Simulation summary

Calculations on the (10-10) surface plane of hexagonal UOs2 (P6_3/mmc) (thickness t = 9.3 Å) with DFT (PBEsol) yield an electronic DOS in a window of about ±0.2 eV centered on the Fermi energy of 2.254 states/eV per atom. Calculations on monoclinic TiNbO4 (Cm) with PBEsol+DMFT yield a largest screened d-shell local moment in the paramagnetic phase of 0.304 Bohr magnetons and a maximum short-time (τ = 0) d-shell moment of 1.438 Bohr magnetons. With SevenNet-l3i5 (machine-learned potential), we obtain for orthorhombic TaWMo2 (Imm2) an enthalpy of formation of -0.15 eV/atom. Calculations on the (11-20) surface plane of hexagonal Mo2CSi (P-6m2) (thickness t = 5.9 Å) with MS-B86bl yield an electronic DOS in a window of about ±0.2 eV centered on the Fermi energy of 0.487 states/eV per atom. Calculations on neutral iridium on the lanthanum site in tetragonal LaIrAl6 (P4/mmm) (pure-element reservoirs, 32-atom supercell) with SevenNet-l3i5 (machine-learned potential) yield a formation energy E_f of 2.89 eV. With r2SCAN meta-GGA, we obtain for a substitutional tantalum impurity at the niobium site (site 2 of 3) in orthorhombic Nb5Ir7 (Pmm2) (Ta doping level: 20%) an electronic DOS in a window of about ±0.4 eV centered on the Fermi energy of 0.750 states/eV per atom. Calculations on a substitutional indium impurity at the zinc site (next to 4 Ag and 8 Zn) in tetragonal Ag4Zn5 (I4/mmm) (substitution level 1/15) with r2SCAN+rVV10 yield an electronic DOS in a window of about ±0.4 eV centered on the Fermi energy of 0.226 states/eV per atom. With MS0, we obtain for neutral cobalt on the boron site in tetragonal Co8NiB2Si4 (I-42m) (pure-element reservoirs, 30-atom supercell) (remark: doubtful: it includes the strain energy of another functional's geometry) a formation energy E_f of 0.32 eV.